Simulation summary

- diamond cubic silicon (Fd-3m, #227), beryllium on a lattice site, charge -1, C3v but nearly Td symmetry, atom: the defect's Be, with 4 Si as neighbours: r2SCAN (remark: a nearby empty level may soften the modes too much) on-site force constant along the stiffest axis (all other atoms fixed) 9.57 eV/Å², middle eigenvalue of the on-site force-constant matrix with all other atoms held fixed 7.00 eV/Å², smallest eigenvalue of the on-site force-constant matrix with all other atoms held fixed 6.10 eV/Å²